Simulation summary

When monoclinic (P21/c) HfO2 with Ca on 3.12% of the cation sites and Nb on 6.25% of the cation sites (stress-free, one quasi-random Hf29Nb2CaO64 cell) is calculated with HSE, the direction-averaged clamped-strain static permittivity is 18.0, the minimum principal value of the static relative permittivity tensor at fixed strain is 14.8, the intermediate principal static dielectric constant at constant strain is 18.6 and the largest principal static dielectric constant at fixed strain is 20.5.

When perovskite SrTiO3:Ba (3 Ba_Sr per 8 f.u.) (one quasi-random cell, stress-free, space group Cm, pseudocubic axes a ≤ b ≤ c, single domain at 0 K and fixed strain) is calculated with r2SCAN+rVV10 with PBEsol's Born charges and ε∞ (remark: this method missed its lab check; functionals disagree over twofold along one direction; the cell is polar, so this may be a frozen ferroelectric's response; omits the quantum motion that keeps real SrTiO3 non-polar), the average static permittivity ⟨εs⟩ is 142, the static relative permittivity along the a axis is 144, the static dielectric constant along b is 142 and the c-axis static κ is 142.